Calculated properties

Compound  Functional  Remark  ΔHr(T = 298 K) [kJ/mol]
protolytic elimination of HI from Ta(OH)2I3 + H2O to form Ta(OH)3I2 in the gas phase  r²SCAN-D4//ωB97X-D3(BJ)  the same calculation in ωB97M-V missed its lab check on transition metals' reaction enthalpies  -13.5